Computed values

We ran r2SCAN on trigonal Au2 Mg1 Si2 Sr1 [P-3m1, #164] (remark: without LO-TO splitting) and found that its highest-frequency Γ mode without LO–TO splitting is 277 cm^-1.
When monoclinic Cs3 In1 O6 Tl2 [C2/m, #12] is calculated with HSE06, the calculated bandgap energy is 2.38 eV.